Simulation summary

compound & space group & case & theory & remark & energy of formation [eV] \\
\hline
Mg3ZnSn2O8 & Imm2 & neutral Mg vacancy (6-fold site), 28-atom cell, from the pure elements & MACE-MPA-0 (machine-learned potential) & - & 7.83 \\
tetragonal Ru2CoAl3 & P4/nmm, tetragonal & neutral Ru-on-Al antisite (RuAl) (8-fold site), 24-atom cell, from the pure elements & DFT (r2SCAN) & - & 2.04 \\
hexagonal Sc4SnC2Sb & P-6m2, hexagonal & neutral missing Sc atom (VSc) (site 1 of 2), 32-atom cell, from the pure elements & DFT (PBEsol) & doubtful & 5.11 \\
tetragonal Hf12TiAl3 & P4/mmm, tetragonal & neutral missing Hf atom (VHf) (site 5 of 5), 32-atom cell, from the pure elements & DFT (PBEsol) & - & 2.38 \\
SnSi5CGe5 & Pmm2 & neutral Sn vacancy, 48-atom cell, from the pure elements & DFT (r2SCAN) & - & 0.13 \\
RbHg2F5 & Immm & neutral Rb vacancy, 32-atom cell, from the pure elements & DFT (PBEsol) & - & 5.51 \\
NbW2MoS8 & Imm2 & neutral Mo-on-W antisite, 24-atom cell, from the pure elements & TM & doubtful: it includes the strain energy of another functional's geometry & -0.24 \\
MgY3Ir2RhZn2 & Amm2 & neutral Zn-on-Rh antisite, 36-atom cell, from the pure elements & r2SCAN+SOC & doubtful: it includes the strain energy of another functional's geometry & 1.24 \\
tetragonal Mg3Si2 & P4/mbm, tetragonal & neutral native Mg interstitial (Mg_i), 40-atom cell, Si-rich & r2SCAN+SOC & doubtful: it includes the strain energy of another functional's geometry & 1.81 \\
orthorhombic Hf4PdCu & Cmmm, orthorhombic & neutral missing Cu atom (VCu), 36-atom cell, from the pure elements & hybrid DFT (HSE06) & doubtful: it includes the strain energy of another functional's geometry & 1.28 \\
orthorhombic TaW3Se8 & Imm2, orthorhombic & neutral W-on-Se antisite (WSe) (site 1 of 4), 24-atom cell, from the pure elements & HSE06+D3(BJ) & doubtful: it includes the strain energy of another functional's geometry & 5.06 \\
tetragonal La2Pd3AuP4 & P-4m2, tetragonal & neutral Au-on-Pd antisite (AuPd) (4-fold site), 40-atom cell, from the pure elements & DFT (PBEsol) & - & 0.92 \\
Ti3Rh2NiGaAl2 & Amm2 & neutral Ti vacancy (site 2 of 2), 27-atom cell, from the pure elements & PET-OMat-S (machine-learned potential) & - & 2.59 \\
ZrMoS2Te2 & P3m1 & neutral S vacancy (next to 3 Zr), 24-atom cell, from the pure elements & r2SCAN+rVV10 & - & 3.54 \\
Ba4Sr4Ca5 & P-1 & neutral Sr-on-Ca antisite (next to 4 Ba and 8 Ca), 26-atom cell, from the pure elements & PET-OMat-S (machine-learned potential) & - & -0.03 \\
VMo4Ge3 & C2/c & neutral Ge vacancy (next to 2 Ge and 8 Mo), 32-atom cell, from the pure elements & BEEF-vdW & doubtful: it includes the strain energy of another functional's geometry & 0.64 \\
TiTaCo2Al4 & Pmm2 & neutral Ta vacancy, 32-atom cell, from the pure elements & hybrid DFT (HSE06) & doubtful: it includes the strain energy of another functional's geometry & 1.46 \\
orthorhombic Al6PAs5 & C222, orthorhombic & neutral missing As atom (VAs) (site 3 of 3), 48-atom cell, from the pure elements & DFT (PBEsol) & - & 3.87 \\
rhombohedral Ti6Al7 & R-3m, rhombohedral & neutral missing Ti atom (VTi) (16-fold site), 52-atom cell, Ti-rich & DFT (PBEsol) & - & 2.71 \\
TiMo3S6Te2 & P1 & neutral Mo vacancy (site 3 of 3), 24-atom cell, from the pure elements & HSE06+D3(BJ) & doubtful: it includes the strain energy of another functional's geometry & 6.80 \\
tetragonal In3Ga4Sb7 & I-4m2, tetragonal & neutral missing Sb atom (VSb) (site 3 of 4), 28-atom cell, from the pure elements & PET-MAD-S 1.6 (machine-learned potential) & - & 3.47 \\
orthorhombic Y2PtSi3 & Fmmm, orthorhombic & neutral missing Y atom (VY) (next to 4 Pt and 8 Si), 24-atom cell, from the pure elements & DFT (r2SCAN) & - & 4.39 \\
SrSnS3 & Cmcm & neutral S interstitial, 30-atom cell, from the pure elements & optB86b-vdW & doubtful: it includes the strain energy of another functional's geometry & 1.12 \\
orthorhombic Ti10Ge3Si3 & Amm2, orthorhombic & neutral missing Si atom (VSi) (site 2 of 2), 32-atom cell, from the pure elements & DFT (r2SCAN) & - & 4.18 \\